With r2SCAN, we obtain for H interstitial in an amorphous In-Ge mixed oxide (In:Ge = 5:1 by moles of metal) (18 sampled electron trap sites, E_F at the CBM) (remark: a learned potential made the glass; not checked against measurements) a share of sites most stable in charge state +1 of 100 %.